Crystal & Space group & System & Functional & Remark & Formation energy from the elements [eV atom⁻¹] & measured \\
\hline
monoclinic Pd$_{2}$Ni$_{2}$GeSi$_{3}$ & Pm & - & PET-OMat-S (machine-learned potential) & - & -0.4 & - \\
orthorhombic KBiRu$_{2}$O$_{6}$ & Imm2 & - & vdW-DF-C09 & doubtful: it includes the strain energy of another functional's geometry & -1.4 & - \\
orthorhombic NbMoCSi & Pmm2 & - & MACE-MPA-0 (machine-learned potential) & - & -0.1 & - \\
trigonal In$_{2}$GaSb$_{3}$ & P3m1 & - & PBE+D4 & - & 0.0 & - \\
trigonal Ge$_{3}$C & P3m1 & - & LDA & doubtful: it includes the strain energy of another functional's geometry & 0.6 & - \\
orthorhombic AlNa3CSe & Ima2, #46 & - & LDA & doubtful: it includes the strain energy of another functional's geometry & -0.2 & - \\
hexagonal TlGaSSe & P$\bar{6}$m2 & - & rVV10 & - & -0.4 & - \\
monoclinic YSc$_{6}$InN$_{8}$ & C2/m & - & PET-OMAD-S (machine-learned potential) & - & -1.7 & - \\
TaNbO5 & C2/m & C2/m order with 100% unlike pairs & r2SCAN & - & -2.9 & - \\
monoclinic KH$_{2}$PO$_{3}$S & Cm & - & LDA & - & -1.8 & - \\
trigonal Ce$_{2}$SnO$_{6}$ & P$\bar{3}$m1 & - & SevenNet-l3i5 (machine-learned potential) & - & -2.7 & - \\
tetragonal SnIn$_{2}$SiO$_{6}$ & I4/m & - & PBEsol & doubtful: it includes the strain energy of another functional's geometry & -1.6 & - \\
BaSrPb2O6 & P4/mmm & - & PBE & - & -1.6 & - \\
14H-silicon carbide & - & - & PET-OMat-S (machine-learned potential) & - & -0.3 & SiC (3C, F-43m): formation enthalpy = -64 kJ/mol, or -0.332 eV/atom \\
beta′-TaRu & - & starting from the P4/mmm structure & PBE & doubtful: it includes the strain energy of another functional's geometry & -0.3 & - \\
hexagonal ordered Hf$_{0.5}$Zr$_{0.5}$ & P$\bar{6}$m2 & - & PBE & - & 0.0 & - \\